DFT results

cubic ZrPtSn (No. 216) was studied in TASK, where its calculated smallest vertical gap minus fundamental gap at the TASK level equals 0.93 eV.

Within TASK, tetragonal Zn(NH2)F (No. 107) is found to have a calculated smallest vertical gap minus fundamental gap at the TASK level of 0.67 eV.